Simulation summary

ramsdellite manganese dioxide by r2SCAN meta-GGA → O-p weight at the VB edge 62 %
NaNiO₅V (space group P1̄, #2) by r2SCAN meta-GGA → theoretical min. direct gap 0.62 eV